HSE06 gives wurtzite lithium chloride a theoretical minimum direct band gap of 7.35 eV. When LiCl (rock salt, Fm-3m) is measured, the band gap is 9.4 eV (mostly low-temperature values).
HSE06 gives strontium rhenium nitride (SrReN$_{3}$) (space group C2/c, no. 15) a theoretical minimum direct band gap of 3.08 eV and a theoretical E$_{gap}$ with SO coupling of 2.96 eV.
HSE06 predicts that Chevrel-phase HgMo$_{6}$Se$_{8}$ has a theoretical minimum direct band gap of 0.23 eV.
r2SCAN gives sodium copper oxide (NaCu$_{2}$O$_{2}$) (space group Pnma, no. 62) a theoretical minimum direct band gap of 0.99 eV.
HSE06 gives calcium oxide (CaO$_{3}$) (space group Aea2, no. 41) a theoretical minimum direct band gap of 4.68 eV.
HSE06+D3 predicts that Bi$_{4}$Te$_{5}$S (space group Cm, no. 8) has a theoretical minimum direct band gap of 0.63 eV, a theoretical E$_{gap}$ with SO coupling of 0.00 eV, a mass density of 8.01 g cm⁻³ and an E$_{compound}$ − E$_{competing}$ phases of 31 meV per atom.
r2SCANh predicts that Ag2CuPS4 (space group I-4) has a theoretical minimum direct band gap of 2.37 eV, a theoretical E$_{gap}$ with SO coupling of 2.22 eV, a mass density of 4.56 g cm⁻³ and an E$_{compound}$ − E$_{competing}$ phases of 8 meV per atom.
HSE06 predicts that Cu$_{2}$HgGeSe$_{2}$S$_{2}$ (space group C2, no. 5) has a theoretical minimum direct band gap of 0.82 eV, a mass density of 5.94 g cm⁻³ and an E$_{compound}$ − E$_{competing}$ phases of 10 meV per atom.
r2SCAN+U predicts that iron oxide (Fe$_{13}$O$_{15}$) (space group P$\bar{1}$, no. 2) has a theoretical minimum direct band gap of 1.49 eV.
HSE06 gives lead bismuth telluride (Pb$_{5}$Bi$_{2}$Te$_{8}$) (space group P$\bar{3}$m1, no. 164) a theoretical minimum direct band gap of 0.95 eV and a theoretical E$_{gap}$ with SO coupling of 0.00 eV.
HSE06 predicts that ScSbO$_{3}$ (space group R3m, no. 160) has a theoretical minimum direct band gap of 4.69 eV.
HSE06 gives Na$_{3}$PO$_{4}$ (tribasic sodium phosphate) (space group Pmn2$_{1}$, no. 31) a theoretical minimum direct band gap of 5.83 eV.
HSE06 predicts that NaBa3BiO6 (space group R-3c) has a theoretical minimum direct band gap of 3.69 eV.
HSE06 predicts that copper tin telluride (Cu$_{2}$SnTe$_{3}$) (space group Imm2, no. 44) has a theoretical minimum direct band gap of 0.30 eV and a theoretical E$_{gap}$ with SO coupling of 0.00 eV.
HSE06 predicts that PbFCl-type zirconium oxysulfide has a theoretical minimum direct band gap of 1.63 eV.
HSE06+D3 gives scandium indium sulfide (ScInS$_{3}$) (space group I4$_{1}$/amd, no. 141) a theoretical minimum direct band gap of 2.49 eV, a theoretical E$_{gap}$ with SO coupling of 2.46 eV, a mass density of 3.81 g cm⁻³ and an E$_{compound}$ − E$_{competing}$ phases of 37 meV per atom.